Computed values

* methylated a-SiO2 (SiOCH model, 2.8 Si-CH3/nm², 1.4 OH/nm²) after the reaction O-H* + WF6 → O-WF5* + HF, reaction WF5* + H2 → WHF4* + HF, surface cell area 1.45 nm²: r²SCAN+rVV10 (remark: one patch of a glass that a learned potential made; the slab may have a lower form) d_W-H (new bond, product state) 1.71 Å